Computed values

[PET-OMAD-S (machine-learned potential)] MoWO5 [Cmcm]: shear modulus (VRH average) = 55.50 GPa, polycrystalline Young's modulus (Hill) = 147.9 GPa, frequency of the highest optical mode at Γ in the computed cell = 945.2 cm-1, energy relative to the I4mm ordering = 34.11 meV per atom
[PBEsol] Pb2SnSSe2 [Immm] (remark: without LO-TO splitting): top zone-centre optical mode = 186 cm-1
[PET-OMAD-S (machine-learned potential)] NiPtAg6Cu8 [Pm]: average volume per atom = 14 Å^3/atom
[PBE] Sr3SiSe [P3m1]: cell length a = 4.972 angstrom, c = 8.276 angstrom, calculated density = 3.467 g/cm³, average distance from each atom to its closest neighbor = 3.122 angstrom, shortest Sr–neighbor distance in the first coordination shell = 2.967 angstrom, maximum distance from Sr to its first-shell neighbors = 3.987 angstrom